Calculated properties

| compound | system | method | remark | result |
|---|---|---|---|---|
| Pd(111) on BaO-ended BaSnO3(001) (cubic perovskite structure) | - | r2SCAN+rVV10 with HSE06 band edges | - | electron injection barrier 0.47 eV |
| LaInO3/BaZrO3 heterojunction on LaInO3(001) | - | a dielectric-dependent hybrid with spin–orbit coupling | this method failed a lab check: barrier for electrons | conduction band offset Ec(BaZrO3) − Ec(LaInO3) -0.004 eV |
| AlAs (110) with a Cu overlayer | - | r²SCAN | - | interfacial energy per unit area (γ_int) 1.19 J m⁻² |
| GaN (0001) with a LaB6 overlayer | - | r2SCAN with HSE06 band edges | this method failed its lab check | electron injection barrier 0.51 eV; hole injection barrier 2.64 eV |
| a-ZrO2/crystalline CrRu interface, interfacial oxygen 4.5 nm⁻² | - | r2SCAN with HSE06 band edges | a learned potential made the glass; doubtful | hole injection barrier 3.48 eV |
| kesterite Cu2ZnGeTe4 (001)/tetragonal Sr3Ti2O7 (001) | - | r2SCAN+rVV10 with HSE06 band edges | - | valence band offset Ev(Cu2ZnGeTe4) − Ev(Sr3Ti2O7) 1.83 eV; conduction band offset Ec(Cu2ZnGeTe4) − Ec(Sr3Ti2O7) -1.24 eV |
| largely disordered Pd3Be on amorphous ZrO2 with 4.5 O/nm² between them | - | r2SCAN with HSE06 band edges | a learned potential made the glass; doubtful | hole injection barrier 2.576 eV |
| film of chalcopyrite CuAlTe2 (001) on tetragonal InGaSb2 (100) [zincblende (110)] | - | r2SCAN+rVV10 | - | work per unit area to separate the interface into two free surfaces 0.52 J m⁻²; shortest nearest-neighbor distance across the interface 2.59 Å; interface dipole potential step ΔV 0.65 eV |
| Pm-3m TiRe(100) on P4/mmm MnGa(001) | - | r2SCAN+rVV10 | - | work per unit area to separate the interface into two free surfaces 4.50 J m⁻²; shortest nearest-neighbor distance across the interface 2.38 Å |
| Sn (100)–tetragonal zirconia-structured HfO2 (101) interface | - | r2SCAN+rVV10 | - | equilibrium interface separation deq 2.35 Å |
| bilayer with TeO2 on top of HfS3 | - | r2SCAN+rVV10 with HSE06 band edges | - | conduction band offset Ec(TeO2) − Ec(HfS3) 1.688 eV |
| interstitial H at the Ge/Si(110) interface | sheet concentration of 1.59×10¹⁴ atoms/cm² | HSE | - | energy of segregation from the silicon interior to the interface 0.04 eV; energy of segregation from the germanium interior to the interface 0.06 eV; partition energy ΔE_part (in Ge relative to in Si) -0.02 eV |
| a-SiO2/Lu3W interface | - | r2SCAN with HSE06 band edges | a learned potential made the glass; doubtful | hole injection barrier 5.98 eV |
| GaN (000-1) with a Zr3Ir overlayer | - | r2SCAN with HSE06 band edges | this method failed its lab check | electron injection barrier 0.67 eV; hole injection barrier 2.49 eV |
| film of tetragonal SnO2 (101) on orthorhombic Mg2SiO4 (100) | - | r2SCAN+rVV10 | - | work per unit area to separate the interface into two free surfaces 1.83 J m⁻²; shortest nearest-neighbor distance across the interface 1.96 Å; interface dipole potential step ΔV 2.20 eV |
| Nb3Co on amorphous HfO2 | - | r²SCAN | a learned potential made the glass | vacuum work function of the electrode cleaved from the insulator 3.871 eV; work of adhesion Wad for rigid separation 3.015 J m⁻² |